At the r²SCAN level, a neutral Pd vacancy (site 4 of 4) in Pd13Tl9 in P-3m1 (44-atom cell, Tl-rich) shows a formation energy of 0.0 eV. According to r2SCAN+rVV10, a neutral molybdenum-on-selenium antisite defect in NbMoSeTe₃ in No. 156 (supercell size: 24 atoms, reference: pure elements) (remark: doubtful) has a formation energy of 4.7 eV.